Calculated properties

orthorhombic ReBa$_3$O$_5$Cl$_2$ (space group Cmcm) by hybrid DFT (HSE06) -> sizes of the largest moments within atomic spheres (Re) 0.35 μB
triclinic Sn$_2$TiRbCl$_8$ (space group P$\bar{1}$) by hybrid DFT (HSE06) -> sizes of the largest moments within atomic spheres (Ti) 0.81 μB
monoclinic RuNaK$_2$Cl$_6$ (space group C2/m) by hybrid DFT (HSE06) -> sizes of the largest moments within atomic spheres (Ru) 0.77 μB
orthorhombic Ta$_2$SrF$_{11}$ (space group Ibam) by hybrid DFT (HSE06) -> sizes of the largest moments within atomic spheres (Ta) 0.20 μB
tetragonal VCr$_2$O$_6$ (space group P4$_2$/mnm) by hybrid DFT (HSE06) -> sizes of the largest moments within atomic spheres (Cr) 2.11 μB, sizes of the largest moments within atomic spheres (V) 0.34 μB
cubic IrTiSr$_2$O$_6$ (space group Fm$\bar{3}$m) by hybrid DFT (HSE06) -> sizes of the largest moments within atomic spheres (Ir) 0.47 μB
rhombohedral ReFeNa$_2$O$_6$ (space group R$\bar{3}$) by hybrid DFT (HSE06) -> sizes of the largest moments within atomic spheres (Fe) 4.04 μB
Rb(O2)F2 (space group P-1) by hybrid DFT (HSE06) -> sizes of the largest moments within atomic spheres (O) 0.32 μB